OH-covered wurtzite CoO(0001) (5.7 bridging OH/nm²) as a model for the native oxide on Co, full inhibitor layer of aniline (bound by aniline + OH* → C6H6N* + H2O), A = 1.40 nm², θ = 3.6 molecules nm⁻²
functional: r²SCAN+rVV10
mean nitrogen-cobalt bond length to the surface: 2.02 angstrom
mean carbon-cobalt bond length to the surface: 2.29 angstrom
average total Bader charge of the largest chemisorbed fragment of a molecule: -0.61 e
shift in the slab cell's dipole moment on inhibitor coverage, relative to the uninhibited surface (positive end towards vacuum counted as positive): 0.05 e Å

bare cobalt(0001), inhibitor layer of aniline (bound by aniline → C6H6N* + ½ H2), A = 1.47 nm², θ = 0.7 molecules nm⁻²
functional: r²SCAN+rVV10
mean nitrogen-cobalt bond length to the surface: 2.03 angstrom
mean carbon-cobalt bond length to the surface: 2.16 angstrom
average total Bader charge of the largest chemisorbed fragment of a molecule: -0.96 e
shift in the slab cell's dipole moment on inhibitor coverage, relative to the uninhibited surface (positive end towards vacuum counted as positive): 0.73 e Å